Formula, Symmetry, Functional, Result
ZrVSi, I4/mmm, r2SCAN, formation energy -0.80 eV per atom
HgGeSe, "C2/m, no. 12", r2SCAN+rVV10, plasma frequency 1.72 eV; rms Fermi velocity 5.26 ×10⁵ m/s; resistivity times mean free path 98.3 ×10⁻¹⁶ Ω m²; lowest plasma frequency 1.10 eV; highest plasma frequency 2.35 eV; resistivity times mean free path along best axis 59.1 ×10⁻¹⁶ Ω m²
ZrCo, "Pnma, no. 62", r2SCAN, plasma frequency 2.58 eV; rms Fermi velocity 3.06 ×10⁵ m/s; resistivity times mean free path 24.1 ×10⁻¹⁶ Ω m²; lowest plasma frequency 2.40 eV; highest plasma frequency 2.74 eV; resistivity times mean free path along best axis 22.1 ×10⁻¹⁶ Ω m²
Ba2(PO4)I, "P21/c, no. 14", r2SCAN, electron mass (at 4° from the normal to the bc plane) 0.97 m_e; electron mass (across that direction) 0.42 m_e
CrRu3Ga2, "P4/mmm, no. 123", r2SCAN, site moments (Cr) 2.06 μB
Pb(SCN)2, "C2/c, no. 15", r2SCAN+rVV10, field gradient Vzz (Pb) 7.27 ×10²¹ V/m²; field gradient's asymmetry (Pb) 0.38; field gradient Vzz (C) -3.39 ×10²¹ V/m²; field gradient's asymmetry (C) 0.16; field gradient Vzz (N) -3.84 ×10²¹ V/m²; field gradient's asymmetry (N) 0.26
BaLa4, "I4/mmm, no. 139", r2SCAN, "electrons per atom (filled shells, Ba 5p) 6.0; band centre from the Fermi level (filled shells, Ba 5p) -14.47 eV; electrons per atom (filled shells, La 5d) 2.3; band centre from the Fermi level (filled shells, La 5d) -0.96 eV; electrons per atom (filled shells, La 4f) 0.1; band centre from the Fermi level (filled shells, La 4f) -0.72 eV"
HfTi2ZnN, "P4/mmm, no. 123", r2SCAN, "electrons per atom (filled shells, N 2p) 4.1; band centre from the Fermi level (filled shells, N 2p) -5.62 eV"
PdCrBr6, C2/m, r2SCAN+U+rVV10 shifted to the HSE06 gap, refractive index at 589 nm (at 57° from a) 1.87; refractive index at 589 nm (at 31° from c) 2.06; refractive index at 589 nm (along b) 2.46
Mg30ZnNbO32, "P4/mmm, no. 123", r2SCAN, electron density of states mass 0.23 m_e; effective density of conduction states at 300 K 2.8e+18 per cm³; distance to the next conduction band of its spin 1.77 eV; distance to the conduction bottom of the other spin 0.11 eV; hole mass 50 m_e; hole density of states mass 16 m_e
TiMnPtAl, "F-43m, no. 216", HSE06, theoretical least direct gap 1.73 eV; theoretical band gap with spin-orbit coupling 1.11 eV; theoretical least direct gap with spin-orbit coupling 1.70 eV
Cd2FePuO6, "R-3, no. 148", r2SCAN+U, quadrupole coupling size (O) 2.58 MHz; highest NQR line (O) 0.755 MHz
Li3Fe(CO3)(PO4), "P21/m, no. 11", r2SCAN+U, field gradient Vzz (Fe) 13.1 ×10²¹ V/m²; field gradient's asymmetry (Fe) 0.42; field gradient Vzz (C) 3.16 ×10²¹ V/m²; field gradient's asymmetry (C) 0.08; field gradient Vzz (P) 1.57 ×10²¹ V/m²; field gradient's asymmetry (P) 0.84
Ag3Pd3IrO8, "C2/m, no. 12", r2SCAN, mean Bader basin volume (Ag) 18.9 Å³; mean Bader basin volume (Pd) 15.5 Å³; mean Bader basin volume (Ir) 11.2 Å³; mean Bader basin volume (O) 11.1 Å³
LaPd2F8, "C2/m, no. 12", r2SCAN, energy above hull 49 meV/atom; cohesive energy 4.26 eV/atom; density 5.11 g/cm³
NbPd4Cu, "C2/m, no. 12", r2SCAN, mean interband ε2 from 800 to 2500 nm 36